Computed values

When rhombohedral HfSi₃CGe₃ (space group #160) is calculated with GFN1-xTB (tight binding), the wavenumber of the lowest-lying optical phonon at the Brillouin zone centre (negative if imaginary) is 38.03 1/cm.
We ran r²SCAN+D3(BJ)-ATM on trigonal SrLaAg₂Ga₂ (space group #164) (+2.4% [112̄0] uniaxial strain, lateral dimensions fixed) and found that its theoretical bandgap is 0.00 eV.
When tetragonal Cu₂Ag₂SnSb (space group #99) is calculated with MACE-MPA-0 (machine-learned potential), the wavenumber of the lowest-lying optical phonon at the Brillouin zone centre (negative if imaginary) is 56.30 1/cm.
We ran DFT (r2SCAN) on tetragonal sodium hydrogen sulfide (space group #87) (biaxially strained by -1.2% in the (001) plane) and found that its cell parameter a is 7.219 angstrom, its length of lattice vector c is 7.832 angstrom, its theoretical density is 1.825 g/cc, its average nearest-neighbor distance ⟨d_NN⟩ is 1.862 angstrom, its minimum distance from H to its nearest neighbors is 1.355 angstrom and its distance from hydrogen to the furthest atom in its first coordination sphere is 1.355 angstrom. In experiments on unstrained NaHS (R-3m), the density is 1.79 g/cm³ (298 K).
We ran DFT (r2SCAN) on tetragonal CaMg₂Pt₂ (space group #139) and found that its electrical resistivity at 300 K is 8.1 micro-ohm cm.
We ran DFT-PBEsol on tetragonal PdPt₃Zn₄ (space group #123) and found that its wavenumber of the lowest-lying optical phonon at the Brillouin zone centre (negative if imaginary) is 54.03 1/cm.
We ran RS-DDH on orthorhombic ordered CdS₀.₈Se₀.₂ (space group #44) and found that its theoretical bandgap is 2.04 eV.
When Pb2HfZrO6 (space group P1) (at 3 GPa) is calculated with PET-OMat-S (machine-learned potential), the V/N is 14.3 A^3/atom.
We ran DFT (r2SCAN) on tetragonal RbMgTlF₄ (space group #107) and found that its theoretical density is 5.677 g/cc, its average nearest-neighbor distance ⟨d_NN⟩ is 2.238 angstrom, its cell parameter a is 4.031 angstrom, its length of lattice vector c is 14.05 angstrom and its mean distance between the rubidium site and the 9 closest atoms is 2.907 angstrom.
When cubic SrYAl₄ (space group #216) (biaxially strained by -0.5% in the (110) plane) is calculated with hybrid DFT (HSE06), the theoretical bandgap is 0.00 eV.
When Ca2SnSiAs4 (space group I-4) is calculated with DFT-PBEsol, the m_e* is 0.53 m_e.
We ran DD-RSH-CAM on rhombohedral ZrSn₅N₈ (space group #166) and found that its theoretical bandgap is 1.82 eV.
When orthorhombic ScMgAl (space group #74) is calculated with AM05, the V/N is 20.2 A^3/atom.
When 4Hb-tantalum(IV) sulfide (space group #194) is calculated with rVV10, the density of states within about 0.4 eV of the Fermi energy is 0.548 states/eV per atom.
When tetragonal ZnAl₂HfN₄ (space group #121) is calculated with BEEF-vdW, the bulk modulus B is 166 GPa.
When Sc2AlGaW2O12 (space group P-3) is calculated with PET-OMat-S (machine-learned potential), the Hill shear modulus is 88.45 GPa, the E_VRH is 226.8 GPa, the maximum zone-centre phonon frequency ω_max of the modelled cell is 775.5 1/cm, the energy of mixing ΔE_mix (reference states: ScAlWO₆ and ScGaWO₆, both in space group P3̄1c) is -0.413 meV atom⁻¹, the isotropic Poisson ratio (VRH) is 0.282 and the polycrystalline longitudinal sound velocity is 6.836 km s⁻¹.